Computed values

CoIr2In3 (P-3m1), on the lattice of CoNi2In3 | PBEsol+SOC | density of states within about 0.2 eV of the Fermi energy 0.475 states/eV per atom | maximum site-projected spin moment 0.545 Bohr magnetons | maximum absolute local orbital moment 0.036 Bohr magnetons
Ni₂CoMgB (P4/mmm) | LDA (remark: doubtful: the average over energy may be far from the value at the Fermi level itself, and can even change the other way) | density of states within about 0.2 eV of the Fermi energy 0.361 states/eV per atom